Within r²SCAN, Ti2NbBi (P4/mmm, #123) is found to have a quadrupole coupling size (Nb) of 101 MHz, a highest NQR line (Nb) of 16.9 MHz, a field gradient Vzz (Bi) of -5.31 ×10²¹ V/m², a field gradient's asymmetry (Bi) of 0.00, a quadrupole coupling size (Bi) of 54.2 MHz and a highest NQR line (Bi) of 9.03 MHz.
Within r²SCAN, LiBaPuS3 (Cmcm) is found to have a quadrupole coupling size (Ba) of 10.0 MHz and a highest NQR line (Ba) of 5.18 MHz.